formula; space group; case; functional; result
m-HfO2; -; C_O–v_O; HSE06 hybrid DFT; "metastable charge-state transition level (+5/+4) referenced to the VBM 2.21 eV; metastable charge-state transition level (+5/+4) under the CBM 3.48 eV; metastable charge-state transition level (+4/+3) referenced to the VBM 2.54 eV; metastable charge-state transition level (+4/+3) under the CBM 3.15 eV; metastable charge-state transition level (+3/+2) referenced to the VBM 2.69 eV; metastable charge-state transition level (+3/+2) under the CBM 3.00 eV"
monoclinic ZrO2; P21/c; C on O's site next to Sc on Zr's site; HSE06 hybrid DFT; "metastable charge-state transition level (+5/+4) referenced to the VBM 3.27 eV; metastable charge-state transition level (+5/+4) under the CBM 1.94 eV; metastable charge-state transition level (+2/+1) referenced to the VBM 3.10 eV; metastable charge-state transition level (+2/+1) under the CBM 2.11 eV; metastable charge-state transition level (+1/0) referenced to the VBM 3.39 eV; metastable charge-state transition level (+1/0) under the CBM 1.82 eV"